Compound, Symmetry, System, measured, Functional, Remark, Result
α-SnTe, -, -, "SnTe (cubic, Fm-3m): formation enthalpy -0.316 eV/atom", r²SCAN+rVV10, -, energy of formation -0.3 eV per atom
Ta2CAs, P63/mmc, (0001) surface, -, "RPA, on RPBE's structures", -, adsorption energy of CO in the RPA -1.73 eV
Ag8 F28 Mo1 Sc3 Zn4, Pm, -, -, DFT-r2SCAN, the magnetic order is undecided, net moment 0.1 μB per atom
Hf3 Li1 N4, Pm-3m, (110) slab, -, DFT-r2SCAN, -, surface energy 1.8 J/m²
Ag2 Ba1 O2, I41/amd, -, -, DFT-r2SCAN, -, elongation of the equilibrium shape 1.17; flatness of the equilibrium shape 1; share of the equilibrium shape on its main form of face 51 %; mean surface energy of the equilibrium shape 0.64 J/m²; formation energy of a 5 nm particle -1.180 eV per atom; sphericity of the equilibrium shape 0.90
Bi3AsS3, P21/m, (100) surface, -, r²SCAN+rVV10, -, surface energy 0.4 J/m²
cubic double perovskite Ba2MgWO6, -, "ion: Cu, by: interstitial, directions: 1", -, "r²SCAN (on a learned potential's structures, which DFT didn't relax again where its forces were small, with any size correction from that potential's own relaxations)", -, migration barrier for interstitial Cu along the easiest path 0.281 eV
O11 Sn4 Sr4, P1, -, -, DFT-HSE06, -, calculated band gap 2.0 eV